{"formula": "CoRhIr", "sg": "P3m1", "xc": "r2SCAN", "unscreened plasma energy of free electrons [eV]": 6.45, "least unscreened plasma energy over polarisations [eV]": 3.77, "plasmonic quality −ε1/ε2 at 633 nm": 0.95, "sunlight absorbed by an opaque piece [%]": 21, "daylight through a 10 nm film [%]": 13, "width of hyperbolic range [eV]": 0.00}